PbTi3O7 [P21/m], Au substituting for Pb, 1 in 4 | HSE06 (remark: doubtful) | calculated widest gap in the density of states around E_F 1.612 eV